We ran r2SCAN on nickel at the platinum position (Ni$_\text{Pt}$) (site 1 of 4) in V$_2$Pt$_9$Ga (P4/mmm) (x_Ni = 5.56%) (remark: doubtful) and found that its density of states within about 0.4 eV of the Fermi level is 0.736 states/eV per atom, its spin polarisation near the Fermi level is 51.24 %, its net spin moment of the cell is 3.875 μB and its largest spin moment on one atom is 1.484 μB.

When a neutral vacancy on the gallium sublattice (VGa) (site 2 of 3) in Ga$_3$BN$_2$P$_2$ (P3m1) (32-atom simulation cell, with respect to the elemental phases) is calculated with r2SCAN, the formation energy is 0.96 eV.